Simulation summary

Te4Se5 (P1), P1 order with 22% unlike pairs / PET-OMAD-S (machine-learned potential) / ΔE relative to the P1 ordered structure (89% unlike pairs): 29.31 meV atom⁻¹